Cd₃ZnS₂Te₂ (R3m, No. 160) by HSE06 -> volume per atom 28.6 A^3/atom
IrCo5Ag2 (Amm2), -1% uniaxial strain along [001] by PBEsol -> volume per atom 12.6 A^3/atom
MnFePt₂Ni₄ (Pmm2, No. 25), +0.8% (001) biaxial strain by PBEsol -> volume per atom 12.2 A^3/atom
Ag₇Sn (Fmmm, No. 69) by LDA -> volume per atom 16.7 A^3/atom
Al₃GaS₄Te₂ (Cm, No. 8) by PBEsol -> volume per atom 25.0 A^3/atom
Rb2MgCdF6 (Fm-3m), -2% biaxial strain in the (001) plane by PBEsol -> volume per atom 14.7 A^3/atom
Zr₃Ti₃Ta₂N₂ (Fmmm, No. 69) by PET-OMAD-S (machine-learned potential) -> volume per atom 15.8 A^3/atom
Ta2Nb2Ru5Co (Cm), Cm order with 60% unlike pairs by PET-OMat-S (machine-learned potential) -> volume per atom 15.3 A^3/atom